Ag(AsF₆)₂ (#2) by r2SCAN+rVV10 -> mean vibrational wavenumber of the Ag sublattice 141 cm^-1, mean vibrational wavenumber of the As sublattice 338 cm^-1, mean vibrational wavenumber of the F sublattice 352 cm^-1
Y2MnO4(AsO4) (I-4m2), at 300 K by r2SCAN+U -> frequency at which the normalised accumulated lattice thermal conductivity for 100 nm crystallites reaches 50% 94 cm^-1, frequency at which the normalised accumulated lattice thermal conductivity for 100 nm crystallites reaches 90% 208 cm^-1